Calculated properties

## ErTiGe(001) slab in P4/nmm, film 7.6 angstroms in thickness
DFT-PBEsol results
surface formation energy: 0.69 J/m^2

## Ti8Ir2Ga(110) slab in C2/m, film 4.1 angstroms in thickness
DFT-r2SCAN results
surface formation energy: 2.11 J/m^2

## Ru5RhPt2(11-20) slab in P3m1, film 4.1 angstroms in thickness
PET-OMAD-S (machine-learned potential) results
surface formation energy: 2.97 J/m^2

## TiCoAl2(11-20) slab in R3m, film 8.5 angstroms in thickness
DFT-PBEsol results
surface formation energy: 1.45 J/m^2

## ScRh6Ga5(010) slab in Cmmm, film 6.4 angstroms in thickness
DFT-r2SCAN results
surface formation energy: 1.62 J/m^2

## Ca2PN3(001) slab in Cmce, film 16.8 angstroms in thickness
AM05 results
remark: doubtful: it includes the strain energy of another functional's geometry
surface formation energy: 1.18 J/m^2

## Ta2CoSi2(100) slab in C2/m, film 8.4 angstroms in thickness
DFT-r2SCAN results
surface formation energy: 2.65 J/m^2

## ZnSiO3 ilmenite(11-20) slab, film 4.8 angstroms in thickness
DFT-HSE06 results
surface formation energy: 1.14 J/m^2

## YZnGa3(100) slab in I4mm, film 6.2 angstroms in thickness
PET-OMAD-S (machine-learned potential) results
surface formation energy: 0.84 J/m^2

## La6GeTe3S2(010) slab in C2/m, film 19.3 angstroms in thickness
r2SCAN+D3(BJ)-ATM+SOC results
remark: doubtful: it includes the strain energy of another functional's geometry
surface formation energy: 0.95 J/m^2

## YSc4N5 in I4/m, (100) surface, 10.8 Å film
PET-MAD-S 1.6+D3(BJ) (machine-learned potential) results
surface formation energy: 2.11 J/m^2

## SrCa2Zn2Si2 in R-3m, (11-20) surface, 6.3 Å film
DFT-HSE06 results
remark: doubtful: it includes the strain energy of another functional's geometry
surface formation energy: 0.90 J/m^2

## BaGa3Al(100) slab in I4mm, film 9.1 angstroms in thickness
DFT-HSE06 results
remark: doubtful: it includes the strain energy of another functional's geometry
surface formation energy: 0.77 J/m^2

## PdAg4Sn(110) slab in C2/m, film 7.6 angstroms in thickness
DFT-PBEsol results
surface formation energy: 1.04 J/m^2

## MgZr2Ir3(101) slab in P4/mmm, film 12.4 angstroms in thickness
DFT-HSE06 results
remark: doubtful: it includes the strain energy of another functional's geometry
surface formation energy: 2.37 J/m^2

## BaCaPt(100) slab in P4/nmm, film 4.7 angstroms in thickness
r2SCAN+rVV10 results
surface formation energy: 0.40 J/m^2

## MgPt5Ag2(100) slab in I4/mmm, film 9.8 angstroms in thickness
DFT-PBEsol results
surface formation energy: 1.84 J/m^2

## Lu2S2Te(010) slab in Immm, film 13.1 angstroms in thickness
PET-OMat-S (machine-learned potential) results
surface formation energy: 0.36 J/m^2

## Y3PdZn2 in P4/mmm, (110) surface, 7.5 Å film
SG4 results
remark: doubtful: it includes the strain energy of another functional's geometry
surface formation energy: 1.26 J/m^2

## CsCNSe(010) slab in Pnma, film 12.7 angstroms in thickness
DFT-r2SCAN results
surface formation energy: 0.12 J/m^2

## KO in Cmce, (110) surface, 7.2 Å film
HISS results
remark: doubtful: it includes the strain energy of another functional's geometry
surface formation energy: 0.38 J/m^2

## AgMnO4 in P21/c, (010) surface, 8.3 Å film
HSE12s results
remark: doubtful: it includes the strain energy of another functional's geometry
surface formation energy: 0.10 J/m^2

## HfZr5In4 in P4/mmm, (110) surface, 4.4 Å film
DFT-HSE06 results
remark: doubtful: it includes the strain energy of another functional's geometry
surface formation energy: 1.48 J/m^2

## Mg2SeTe in I-42d, (110) surface, 8.8 Å film
HISS results
remark: doubtful: it includes the strain energy of another functional's geometry
surface formation energy: 0.43 J/m^2